Ga1 Si1 Zr4 [P4/mcc, #124]
functional: vdW-DF3-opt2
DOS within ~0.4 eV of E_F: 0.863 states/eV per atom

Al6 Co1 Pt1 [Cm, #8]
functional: DFT (LDA)
DOS within ~0.4 eV of E_F: 0.605 states/eV per atom
near-E_F spin polarization: -20.72 %
maximum site-projected spin moment: 0.830 Bohr magnetons